Simulation summary

Ti3Nb3Al2C4 (P-3m1), +3% biaxial strain in the (10-10) plane, other dimensions held
functional: SevenNet-l3i5 (machine-learned potential)
strain-induced change in total energy: 29.02 meV atom⁻¹
⟨σ_∥⟩ (tension positive): 11.01 GPa

hexagonal Pd5Ca (P6/mmm), +0.75% shear, axes [11-20] and [0001]
functional: PET-OMat-S (machine-learned potential)
strain-induced change in total energy: 0.143 meV atom⁻¹
tangential stress: 0.336 GPa

rhombohedral GeSb2Te4 (R3m), +1.8% shear, axes [1-100] and [11-20]
functional: rev-vdW-DF2
strain-induced change in total energy: 0.901 meV atom⁻¹
tangential stress: 0.514 GPa

orthorhombic CsGeI2Br (Pmmm), -1.6% (001) biaxial strain
functional: SevenNet-0 (machine-learned potential)
strain-induced change in total energy: 2.221 meV atom⁻¹
⟨σ_∥⟩ (tension positive): -0.564 GPa

full-Heusler NbFe2Al (Fm-3m), -0.75% biaxial strain in the (001) plane
functional: PET-OMat-S (machine-learned potential)
strain-induced change in total energy: 2.061 meV atom⁻¹
⟨σ_∥⟩ (tension positive): -3.433 GPa

trigonal Zn5MgO6 (P31m), +2% (10-10) biaxial strain
functional: DFT-PBE
strain-induced change in total energy: 5.518 meV atom⁻¹
⟨σ_∥⟩ (tension positive): 3.751 GPa

orthorhombic Sn4Ge2HfSiO16 (Fmmm), +2.4% shear, axes [001] and [010]
functional: PET-OMat-S+D3(BJ) (machine-learned potential)
strain-induced change in total energy: 1.007 meV atom⁻¹
tangential stress: 1.201 GPa

orthorhombic ordered Ba0.5Sr0.5RuO3 (Amm2), uniaxial strain ε = +0.8% along [100]
functional: SevenNet-l3i5 (machine-learned potential)
strain-induced change in total energy: 0.332 meV atom⁻¹
tension-positive uniaxial stress: 1.013 GPa

rhombohedral InSbNi2O6 (R3), +1% (0001) biaxial strain
functional: MACE-MPA-0 (machine-learned potential)
strain-induced change in total energy: 2.325 meV atom⁻¹
⟨σ_∥⟩ (tension positive): 3.233 GPa

rocksalt LiBr, +3.6% shear, axes [001] and [110]
functional: DFT-PBEsol
strain-induced change in total energy: 1.585 meV atom⁻¹
tangential stress: 0.710 GPa

orthorhombic SnZnTa2 (Pmmm), +1.6% (001) biaxial strain
functional: PET-OMAD-S (machine-learned potential)
strain-induced change in total energy: 8.309 meV atom⁻¹
⟨σ_∥⟩ (tension positive): 4.730 GPa

monoclinic HfSiC2 (Cm), -1% (001) biaxial strain
functional: PET-MAD-S 1.6 (machine-learned potential)
strain-induced change in total energy: 3.314 meV atom⁻¹
⟨σ_∥⟩ (tension positive): -4.546 GPa